When the (110) surface of Ta5Sb4 (I4/m) is calculated with r²SCAN, the surface energy γ is 0.77 J/m^2. When a (10-1)-oriented surface of monoclinic tungsten trioxide (P21/c, #14) is calculated with r²SCAN, the surface energy γ is 0.66 J/m^2. When the (0001) surface of NaCu3S2 (R-3m) is calculated with r²SCAN+rVV10 (remark: may be polar), the surface energy γ is 0.74 J/m^2. We ran r²SCAN on a (0001)-oriented surface of PbTbF5 (P3m1, #156) (remark: may be polar) and found that its surface energy γ is 1.67 J/m^2.